DFT results

According to PBEsol on HSE06 geometries, Zn on Al's site next to interstitial H in wurtzite AlN [P63mc] (charge -1, spin 1/2, about Cs symmetry, nucleus: N with 4 Al at 1.87 to 1.92 Å and 1 H at 2.14 Å, 2.14 Å from the atom with the most spin) (remark: this charge is never the stable one) has an isotropic hyperfine parameter A_iso of ¹⁴N of 10.5 MHz, a nitrogen-14 anisotropic hyperfine parameter (A∥ − a)/2 of 2.92 MHz, an e²Qq/h (¹⁴N) of 0.14 MHz and a net spin within the atom's Voronoi cell of 0.054 electrons.